Calculated properties

Crystal, Symmetry, Functional, Remark, Magnetic moment [μB per atom], measured
NbMnSb (niobium manganese antimonide), "F-43m, cubic", DFT (PBE), -, 0.33, -
NaMn2O4 (sodium manganese oxide), "Imma, orthorhombic", r2SCAN+U, the magnetic order is undecided, 1.00, -
YPdSn intermetallic, "P-62m, hexagonal", DFT (PBE), -, 0.00, -
BaSrFe2O6 (barium strontium iron oxide), "P63mc, hexagonal", r2SCAN meta-GGA, -, 0.00, -
BO3Sb, "R3c, rhombohedral", rev-vdW-DF2, -, 0.00, -
ClCuSeTe, "P21/c, monoclinic", r2SCAN+rVV10, -, 0.00, -
Cs2TlGaF6 (cesium thallium gallium fluoride), "P-3m1, trigonal", r2SCAN meta-GGA, -, 0.00, -
Sr3CaB8O16, P2, r2SCAN meta-GGA, -, 0.00, -
NaBaInP2 (sodium barium indium phosphide), "Cmc21, orthorhombic", DFT (PBE), -, 0.00, -
SrSe·2H2O, P4mm, r2SCAN+rVV10, -, 0.00, -
Fe2S3 (iron sulfide), "Cmc21, orthorhombic", r2SCAN+rVV10, -, 0.00, -
Na2Li2CaP2 (sodium lithium calcium phosphide), "R-3m, rhombohedral", r2SCAN meta-GGA, -, 0.00, -
BrEr3O4, "Cmcm, orthorhombic", DFT (PBE), 4f moments left out, 0.00, -
Y2Hf2O7 (yttrium hafnium oxide), "P1, triclinic", r2SCAN meta-GGA, -, 0.00, -
KCu2Te2 (potassium copper telluride), "I4/mmm, tetragonal", r2SCAN+rVV10, -, 0.00, -
MgMn2O4 (magnesium manganese oxide), "I41/amd, tetragonal", r2SCAN+U, -, 0.00, "MgMn2O4 (phase not stated): saturation moment per atom 0.029 μB (4.2 K, approximate)"
Ba2RhTaSe6 (barium rhodium tantalum selenide), "P-3m1, trigonal", r2SCAN+rVV10, -, 0.00, -
AgRuF7, C2/c, r2SCAN+rVV10, -, 0.00, -
Pb2SiO3Cl2, I4/m, r2SCAN+rVV10, -, 0.00, -
La4Cu3Sb8 (lanthanum copper antimonide), "I-42m, tetragonal", r2SCAN+rVV10, -, 0.00, -
MgN2Si, "R-3m, rhombohedral", HSE06 hybrid DFT, -, 0.00, -
Ni2PdPt intermetallic, "I4/mmm, tetragonal", DFT (PBE), -, 0.55, -
FeRuO4 (iron ruthenium oxide), "Cmmm, orthorhombic", r2SCAN meta-GGA, -, 0.35, -
SrMn5O6 (strontium manganese oxide), "C2, monoclinic", r2SCAN+U, -, 0.00, -